Calculated properties

Crystal, Space group, System, Theory, Result
Ba2CaMoO6, C2/m, -, DFT (r2SCAN), lowest zone-centre optic mode frequency (negative when imaginary) 25.37 1/cm
BaGeLi2S2Se2, Fmm2, -, PET-OMAD-S (machine-learned potential), lowest zone-centre optic mode frequency (negative when imaginary) 64.87 1/cm
AgLiNaSb, P63mc, -, DFT-PBEsol, lowest zone-centre optic mode frequency (negative when imaginary) 44.04 1/cm
Cd3Pt2Sr, P6/mmm, -, DFT-PBEsol, lowest zone-centre optic mode frequency (negative when imaginary) 54.66 1/cm
Na2Rb2SeTe, P4mm, lattice fixed to that of K2Na2SeTe, DFT (r2SCAN), lowest zone-centre optic mode frequency (negative when imaginary) 58.34 1/cm; average ε∞ 3.759; n∞ (orientational average) 1.939; optical birefringence (extraordinary minus ordinary) -0.008
PtRh2W3, P3m1, -, DFT-PBEsol, lowest zone-centre optic mode frequency (negative when imaginary) 25.69 1/cm
RhTi2, I4/mmm, "biaxial ε∥ = -1%, (100) plane", hybrid DFT (HSE06), lowest zone-centre optic mode frequency (negative when imaginary) 182.3 1/cm
Mo3Rh2Co, P-6m2, at 2 GPa, PET-OMat-S (machine-learned potential), lowest zone-centre optic mode frequency (negative when imaginary) 69.99 1/cm